Calculated properties

V2ZrTaW4Si4 in Amm2 by r²SCAN → density of states within about 0.4 eV of the Fermi level 0.723 states/eV per atom, shear modulus (Hill average) 121.6 GPa, Young's modulus (Hill average) 311.4 GPa, Poisson's ratio (Hill average) 0.280, longitudinal speed of sound in a polycrystal 5.913 km/s, transverse speed of sound in a polycrystal 3.267 km/s
PdPt2Co in P4/mmm, #123, all spins aligned parallel by r²SCAN → volume 14 Å³ per atom
Al2STe2 in Imm2, #44 by r²SCAN → volume 30 Å³ per atom
InAl2B2Sb4P in Imm2, on the lattice of InAl2B2Sb4As by GGA-PBEsol → hole mass (harmonic mean over directions) 0.157 m_e
Ga2Te5 in Cmc2_1, #36 by rev-vdW-DF2 → volume 32 Å³ per atom
AuPd2Fe in R-3m, #166 by PET-OMat-S (machine-learned potential) → lowest optical phonon at the zone centre (negative if imaginary) 51.77 cm⁻¹
B-Ta2O5 in C2/c by AK13 (remark: doubtful) → hole mass (harmonic mean over directions) 4.553 m_e
C6H4N2Se in P21/c by DFT-LDA (remark: doubtful) → mean electron mass 2.73 electron masses